Relaxed structures from a DFT study of these cases:
- the sublimation Ca2(C9H21N2O)2(hmds)2(s) → Ca2(C9H21N2O)2(hmds)2(g) (C9H21N2O has SMILES CCC([O-])(CN(C)C)CN(C)C); molecular crystal, hypothetical packing copied from the Sr analogue
- the sublimation 1/2 Ca2(C9H21N2O)2(hmds)2(s) → CaC15H39N3OSi2(g) (C9H21N2O has SMILES CCC([O-])(CN(C)C)CN(C)C); molecular crystal, hypothetical packing copied from the Sr analogue
- solid Ca2(C9H21N2O)2(hmds)2 (C9H21N2O has SMILES CCC([O-])(CN(C)C)CN(C)C); molecular crystal, hypothetical packing copied from the Sr analogue
- gaseous Ca2(C9H21N2O)2(hmds)2 (C9H21N2O has SMILES CCC([O-])(CN(C)C)CN(C)C); hypothetical packing copied from the Sr analogue
- gaseous CaC15H39N3OSi2, the monomer of Ca2(C9H21N2O)2(hmds)2 (C9H21N2O has SMILES CCC([O-])(CN(C)C)CN(C)C); hypothetical packing copied from the Sr analogue

They can include metastable forms, forms that only their symmetry keeps from distorting, and reference structures, such as a clean host or a free molecule. Many lattices were held, and may come from another functional.

The crystal (CaC15H39N3OSi2), relaxed in rev-vdW-DF2 with the lattice free:
{"group": "Pbca", "cell": {"a": 11.698, "b": 18.905, "c": 19.821}, "sites": [["C", "8c", 0.0506, 0.5491, 0.3287], ["C", "8c", 0.055, 0.1755, 0.9286], ["C", "8c", 0.0632, 0.7498, 0.1896], ["C", "8c", 0.0811, 0.1869, 0.6169], ["C", "8c", 0.1102, 0.5645, 0.3976], ["C", "8c", 0.1153, 0.0185, 0.2339], ["C", "8c", 0.127, 0.115, 0.1558], ["C", "8c", 0.1302, 0.0629, 0.4693], ["C", "8c", 0.1335, 0.032, 0.6459], ["C", "8c", 0.1419, 0.6435, 0.4055], ["C", "8c", 0.1423, 0.7238, 0.0486], ["C", "8c", 0.1779, 0.5604, 0.9742], ["C", "8c", 0.1995, 0.1462, 0.7458], ["C", "8c", 0.216, 0.515, 0.3994], ["C", "8c", 0.2269, 0.6747, 0.355], ["Ca", "8c", 0.1137, 0.529, 0.5557], ["H", "8c", 0.0016, 0.679, 0.8572], ["H", "8c", 0.0076, 0.2114, 0.3152], ["H", "8c", 0.0419, 0.7137, 0.7311], ["H", "8c", 0.0443, 0.0338, 0.6279], ["H", "8c", 0.046, 0.1435, 0.9751], ["H", "8c", 0.062, 0.6745, 0.4037], ["H", "8c", 0.067, 0.1794, 0.5623], ["H", "8c", 0.0696, 0.056, 0.4266], ["H", "8c", 0.0767, 0.5885, 0.2898], ["H", "8c", 0.0789, 0.0032, 0.8101], ["H", "8c", 0.0833, 0.0552, 0.5167], ["H", "8c", 0.0838, 0.5358, 0.7416], ["H", "8c", 0.0847, 0.0523, 0.2761], ["H", "8c", 0.0855, 0.6774, 0.0536], ["H", "8c", 0.0985, 0.1549, 0.1935], ["H", "8c", 0.1034, 0.1335, 0.1051], ["H", "8c", 0.1045, 0.1449, 0.8913], ["H", "8c", 0.1059, 0.2425, 0.6245], ["H", "8c", 0.1069, 0.2223, 0.942], ["H", "8c", 0.1174, 0.1316, 0.7696], ["H", "8c", 0.119, 0.5756, 0.9327], ["H", "8c", 0.1301, 0.5634, 0.0219], ["H", "8c", 0.1312, 0.0061, 0.6956], ["H", "8c", 0.1403, 0.72, 0.2047], ["H", "8c", 0.1429, 0.7392, 0.995], ["H", "8c", 0.1629, 0.1173, 0.4686], ["H", "8c", 0.1742, 0.6504, 0.4575], ["H", "8c", 0.1795, 0.5044, 0.1119], ["H", "8c", 0.1828, 0.0384, 0.8892], ["H", "8c", 0.1885, 0.1492, 0.3575], ["H", "8c", 0.1963, 0.6702, 0.3026], ["H", "8c", 0.2092, 0.0177, 0.2349], ["H", "8c", 0.2128, 0.203, 0.7554], ["H", "8c", 0.2209, 0.1107, 0.1589], ["H", "8c", 0.2218, 0.0275, 0.3587], ["H", "8c", 0.2296, 0.707, 0.0621], ["H", "8c", 0.2318, 0.6171, 0.7719], ["H", "8c", 0.2398, 0.7316, 0.3649], ["H", "8c", 0.2477, 0.5994, 0.9755], ["N", "8c", 0.0755, 0.0453, 0.1685], ["N", "8c", 0.1762, 0.6307, 0.6115], ["N", "8c", 0.2244, 0.0114, 0.4653], ["O", "8c", 0.0385, 0.5442, 0.451], ["Si", "8c", 0.0894, 0.703, 0.6063], ["Si", "8c", 0.1958, 0.1259, 0.6519]]}

A free molecule (30 C, 2 Ca, 78 H, 6 N, 2 O and 4 Si atoms), relaxed in rev-vdW-DF2:
122
pbc="F F F"
H 3.255 -1.721 -4.501
H 2.549 -3.181 -3.788
H 3.876 -2.342 -2.96
H -3.255 1.721 4.501
H -2.549 3.181 3.788
H -3.876 2.342 2.96
H 1.054 -1.176 -3.467
H 2.344 -0.285 -2.697
H -1.054 1.176 3.467
H -2.344 0.285 2.697
H 5.2 -1.246 -0.78
H 4.976 0.513 -0.526
H 4.204 -0.275 -1.914
H 4.395 -1.561 1.568
H 2.821 -0.842 2.026
H 4.221 0.216 1.652
H -2.301 -2.648 -2.903
H -0.785 -3.161 -3.704
H -0.909 -1.525 -2.974
H -0.872 -5.164 -2.073
H -2.369 -4.424 -1.425
H -1.016 -4.772 -0.321
H 2.301 2.648 2.903
H 0.785 3.161 3.704
H 0.909 1.525 2.974
H 0.872 5.164 2.073
H 2.369 4.424 1.425
H 1.016 4.772 0.321
H -5.2 1.246 0.78
H -4.976 -0.513 0.526
H -4.204 0.275 1.914
H -4.395 1.561 -1.568
H -2.821 0.842 -2.026
H -4.221 -0.216 -1.652
H 3.37 -2.67 -0.744
H 2.153 -2.32 0.504
H 1.124 -3.78 -2.311
H 0.954 -3.706 -0.546
H -1.124 3.78 2.311
H -0.954 3.706 0.546
H -3.37 2.67 0.744
H -2.153 2.32 -0.504
H 1.381 2.182 -5.63
H 2.327 1.037 -4.647
H 2.997 2.633 -5.043
H 0.076 4.644 -4.434
H 1.702 5.199 -3.979
H 0.414 5.142 -2.756
H -0.932 1.899 -3.892
H -0.987 2.508 -2.227
H -0.256 0.911 -2.572
H -1.381 -2.182 5.63
H -2.327 -1.037 4.647
H -2.997 -2.633 5.043
H -0.076 -4.644 4.434
H -1.702 -5.199 3.979
H -0.414 -5.142 2.756
H 0.932 -1.899 3.892
H 0.987 -2.508 2.227
H 0.256 -0.911 2.572
H 6.089 3.333 -2.384
H 4.913 3.283 -3.715
H 5.231 1.817 -2.767
H 3.725 2.323 0.84
H 4.472 3.924 0.863
H 5.374 2.544 0.231
H 4.674 5.726 -1.25
H 2.918 5.744 -0.943
H 3.53 5.672 -2.609
H -6.089 -3.333 2.384
H -4.913 -3.283 3.715
H -5.231 -1.817 2.767
H -3.725 -2.323 -0.84
H -4.472 -3.924 -0.863
H -5.374 -2.544 -0.231
H -4.674 -5.726 1.25
H -2.918 -5.744 0.943
H -3.53 -5.672 2.609
N 2.241 2.65 -1.793
N -2.241 -2.65 1.793
O 0.571 -0.808 -0.907
O -0.571 0.808 0.907
C 2.958 -2.187 -3.548
C -2.958 2.187 3.548
C 1.94 -1.305 -2.824
C -1.94 1.305 2.824
C 1.45 -1.768 -1.428
C -1.45 1.768 1.428
C 4.479 -0.405 -0.862
C 3.701 -0.715 1.379
C -1.203 -2.577 -2.856
C -1.275 -4.437 -1.335
C 1.203 2.577 2.856
C 1.275 4.437 1.335
C -4.479 0.405 0.862
C -3.701 0.715 -1.379
C 2.616 -1.923 -0.412
C 0.733 -3.156 -1.478
C -0.733 3.156 1.478
C -2.616 1.923 0.412
C 2.071 2.101 -4.773
C 0.833 4.618 -3.631
C -0.367 1.945 -2.945
C -2.071 -2.101 4.773
C -0.833 -4.618 3.631
C 0.367 -1.945 2.945
C 5.119 2.911 -2.698
C 4.373 3.006 0.261
C 3.705 5.313 -1.583
C -5.119 -2.911 2.698
C -4.373 -3.006 -0.261
C -3.705 -5.313 1.583
N 3.286 -0.652 -0.035
N -0.742 -3.086 -1.558
N 0.742 3.086 1.558
N -3.286 0.652 0.035
Si 1.297 2.831 -3.203
Si -1.297 -2.831 3.203
Si 3.733 3.417 -1.504
Si -3.733 -3.417 1.504
Ca 1.369 1.19 -0.204
Ca -1.369 -1.19 0.204

A free molecule (30 C, 2 Ca, 78 H, 6 N, 2 O and 4 Si atoms), relaxed in rev-vdW-DF2:
122
pbc="F F F"
H -4.646 2.283 2.651
H -3.715 3.634 1.985
H -3.134 2.785 3.429
H 4.646 -2.283 -2.651
H 3.715 -3.634 -1.985
H 3.134 -2.785 -3.429
H -3.419 1.56 0.603
H -2.911 0.634 1.992
H 3.419 -1.56 -0.603
H 2.911 -0.634 -1.992
H -2.372 0.689 3.932
H -1.297 1.609 5.033
H -1.19 -0.176 4.935
H 1.765 0.821 3.136
H 1.085 -0.12 4.501
H 1.138 1.665 4.584
H -3.29 3.383 -1.323
H -2.673 1.696 -1.287
H -2.359 2.737 -2.709
H -1.502 5.263 -1.305
H -0.766 4.395 -2.688
H 0.219 4.733 -1.241
H 2.359 -2.737 2.709
H 3.29 -3.383 1.323
H 2.673 -1.696 1.287
H -0.219 -4.733 1.241
H 1.502 -5.263 1.305
H 0.766 -4.395 2.688
H 1.297 -1.609 -5.033
H 1.19 0.176 -4.935
H 2.372 -0.689 -3.932
H -1.138 -1.665 -4.584
H -1.765 -0.821 -3.136
H -1.085 0.12 -4.501
H -0.841 2.916 3.166
H 0.494 2.36 2.128
H -2.052 4.019 0.713
H -0.293 3.787 0.742
H 2.052 -4.019 -0.713
H 0.293 -3.787 -0.742
H 0.841 -2.916 -3.166
H -0.494 -2.36 -2.128
H -3.672 -1.751 -1.743
H -2.178 -1.115 -0.996
H -3.755 -0.491 -0.483
H -5.817 -2.977 0.123
H -5.507 -1.879 1.492
H -5.402 -3.64 1.718
H -3.671 -4.598 -1.144
H -3.001 -5.236 0.378
H -1.947 -4.378 -0.768
H 2.178 1.115 0.996
H 3.755 0.491 0.483
H 3.672 1.751 1.743
H 5.817 2.977 -0.123
H 5.507 1.879 -1.492
H 5.402 3.64 -1.718
H 3.671 4.598 1.144
H 3.001 5.236 -0.378
H 1.947 4.378 0.768
H -3.835 -2.63 5.454
H -4.811 -2.452 3.976
H -3.715 -1.148 4.472
H -0.126 -2.055 3.975
H -0.263 -3.753 4.457
H -1.036 -2.493 5.426
H -2.82 -5.267 4.507
H -2.009 -5.484 2.936
H -3.756 -5.161 3
H 3.835 2.63 -5.454
H 4.811 2.452 -3.976
H 3.715 1.148 -4.472
H 0.126 2.055 -3.975
H 0.263 3.753 -4.457
H 1.036 2.493 -5.426
H 2.82 5.267 -4.507
H 2.009 5.484 -2.936
H 3.756 5.161 -3
N -2.287 -2.4 1.827
N 2.287 2.4 -1.827
O -0.859 0.919 0.458
O 0.859 -0.919 -0.458
C -3.624 2.642 2.454
C 3.624 -2.642 -2.454
C -2.878 1.65 1.558
C 2.878 -1.65 -1.558
C -1.394 1.961 1.226
C 1.394 -1.961 -1.226
C -1.361 0.736 4.349
C 0.98 0.8 3.905
C -2.444 2.721 -1.61
C -0.787 4.462 -1.592
C 2.444 -2.721 1.61
C 0.787 -4.462 1.592
C 1.361 -0.736 -4.349
C -0.98 -0.801 -3.905
C -0.508 2.091 2.498
C -1.242 3.306 0.446
C 1.242 -3.306 -0.446
C 0.508 -2.091 -2.498
C -3.225 -1.404 -0.795
C -5.187 -2.82 1.015
C -2.959 -4.389 -0.328
C 3.225 1.404 0.795
C 5.187 2.82 -1.015
C 2.959 4.389 0.328
C -3.825 -2.243 4.42
C -0.822 -2.806 4.39
C -2.788 -4.909 3.463
C 3.825 2.243 -4.42
C 0.822 2.806 -4.39
C 2.788 4.909 -3.463
N -0.354 0.833 3.278
N -1.172 3.162 -1.024
N 1.172 -3.162 1.024
N 0.354 -0.833 -3.278
Si -3.354 -2.748 0.542
Si 3.354 2.748 -0.542
Si -2.447 -3.045 3.394
Si 2.447 3.045 -3.394
Ca -0.434 -1.089 1.385
Ca 0.434 1.089 -1.385

A free molecule (15 C, 1 Ca, 39 H, 3 N, 1 O and 2 Si atoms), relaxed in rev-vdW-DF2:
61
pbc="F F F"
H 0.307 4.888 1.872
H 0.738 4.986 3.608
H 2.013 4.687 2.395
H -1.335 3.095 2.574
H -0.689 1.654 3.415
H -0.742 3.24 4.264
H 4.135 0.994 4.06
H 4.273 0.897 2.296
H 3.511 2.317 3.059
H 2.077 2.757 1.244
H 0.371 2.419 0.839
H 2.359 -0.544 3.238
H 1.643 0.908 3.925
H 2.552 -3.028 0.495
H 3.748 -1.74 0.835
H 2.354 -1.978 1.931
H 3.246 -0.958 -1.547
H 2.047 -2.284 -1.648
H 1.531 -0.603 -1.955
H 3.146 0.575 0.463
H 1.593 0.941 -0.324
H -4.096 1.181 -3.364
H -4.612 -0.293 -2.508
H -3.516 -0.41 -3.906
H -1.263 2.201 -3.231
H -0.542 0.626 -3.647
H -0.05 1.471 -2.157
H -3.044 2.478 -0.753
H -1.962 1.568 0.324
H -3.653 1.051 0.119
H -3.45 -4.501 -2.446
H -4.084 -2.887 -2.846
H -4.05 -3.426 -1.154
H 0.216 -3.631 -0.53
H -0.863 -4.901 -1.076
H -1.35 -3.95 0.312
H -0.878 -3.936 -3.921
H 0.169 -2.554 -3.499
H -1.37 -2.279 -4.337
O 0.17 0.081 1.95
N 0.789 3.034 2.842
N -1.726 -1.15 -1.236
C 0.969 4.466 2.666
C -0.566 2.738 3.3
C 3.614 1.223 3.117
C 1.148 2.304 1.636
C 2.247 0.54 3.081
C 1.38 0.773 1.819
C 2.671 -2.003 0.881
C 2.191 -1.236 -1.345
C 2.06 0.341 0.477
C -3.761 0.19 -3.013
C -0.91 1.245 -2.811
C -2.778 1.464 -0.411
C -3.495 -3.453 -2.106
C -0.856 -3.873 -0.679
C -0.877 -2.893 -3.565
N 1.853 -1.079 0.08
Si -2.276 0.349 -1.851
Ca -0.552 -1.389 0.664
Si -1.774 -2.703 -1.912

A free molecule (15 C, 1 Ca, 39 H, 3 N, 1 O and 2 Si atoms), relaxed in rev-vdW-DF2:
61
pbc="F F F"
H -4.034 -2.1 -1.474
H -2.325 -2.516 -1.798
H -2.888 -2.253 -0.112
H -2.018 -0.646 -3.272
H -3.734 -0.172 -3.054
H -2.424 1.003 -2.734
H -3.775 2.955 3.492
H -2.406 1.813 3.341
H -2.355 3.394 2.524
H -4.086 -0.326 0.268
H -4.159 0.966 -0.955
H -4.373 1.128 1.941
H -4.261 2.641 1.019
H 1.435 2.019 0.614
H 0.415 3.475 0.895
H -0.012 1.914 1.677
H 1.128 2.386 -1.747
H -0.503 2.337 -2.475
H 0.005 3.759 -1.509
H -1.89 3.288 0.431
H -2.341 2.525 -1.098
H 1.365 -1.178 -3.665
H 0.562 -0.065 -2.566
H 0.177 -1.822 -2.533
H 3.408 -3.183 -2.853
H 2.322 -3.896 -1.629
H 3.953 -3.367 -1.169
H 4.109 -0.227 -2.833
H 4.646 -0.3 -1.138
H 3.418 0.885 -1.621
H 0.275 -0.559 2.881
H 1.261 -1.519 3.995
H 0.252 -2.337 2.79
H 4.414 -0.024 1.593
H 3.931 -0.247 3.292
H 3.047 0.899 2.256
H 3.574 -3.251 3.03
H 4.213 -3.128 1.375
H 2.666 -3.956 1.667
O -1.793 0.365 1.361
N -2.622 -0.492 -1.25
N 1.746 -1.243 0.168
C -2.987 -1.914 -1.154
C -2.707 -0.055 -2.65
C -3.014 2.556 2.804
C -3.469 0.347 -0.347
C -3.667 1.901 1.59
C -2.646 1.207 0.653
C 0.403 2.372 0.769
C 0.072 2.654 -1.592
C -1.855 2.332 -0.128
C 0.995 -1.082 -2.631
C 3.085 -3.119 -1.8
C 3.768 -0.147 -1.787
C 0.907 -1.463 2.952
C 3.547 -0.084 2.271
C 3.288 -3.1 1.976
N -0.433 1.985 -0.387
Si 2.413 -1.404 -1.378
Ca -0.388 -0.471 -0.027
Si 2.365 -1.465 1.739
